Formula & Space group & System & Functional & Remark & Result \\
\hline
tetragonal RhAg2Zn4 & I4/mmm, #139 & - & PBEsol & without LO-TO splitting & maximum zone-center phonon frequency (no LO-TO splitting) 242 cm^-1 \\
trigonal Mg2In2Se5 & P-3m1, #164 & - & r2SCAN+D3(BJ) & - & lowest zone-center optical phonon frequency (negative if imaginary) 25.47 cm^-1; mean phonon thermal conductivity κ_ph at a temperature of 300 K 3.970 W/m·K; lattice thermal conductivity κ_⊥ (normal to c) at 300 K 5.503 W/m·K; phonon thermal conductivity along the c-axis at 300 K 0.905 W/m·K; isotopically pure lattice thermal conductivity κ_pure at 300 K, averaged over x, y and z 4.027 W/m·K \\
Pb2SnSTe2 & P3m1 & +1.6% biaxial strain in the (0001) plane, other dimensions held & vdW-DF3-opt2 & - & E_strain 4.598 meV per atom; average in-plane stress (tensile positive) 1.508 GPa \\
orthorhombic CaMg2VO4 & Cmmm, #65 & - & r2SCAN-L & not the ground state & largest local magnetic moment (spin contribution) 2.560 μB \\